First-principles data

Task: estimate the LDA on r2SCAN geometries result for the I2 stacking fault on (0001) in Ti (P6₃/mmc, no. 194) (remark: not checked against measurements).
Answer: planar fault energy 334 mJ/m²